Calculated properties

Zr on W's site in amorphous Ni55W45, mean over sites by DFT (r2SCAN) (remark: this method missed its lab check; a learned potential made the glass; some hops end in hardly any well; only 1 site gave a value; sites were chosen for an easy hop of the host's atom) => activation energy of the vacancy hop relative to that of W itself (difference in barriers minus vacancy binding) -1.02 eV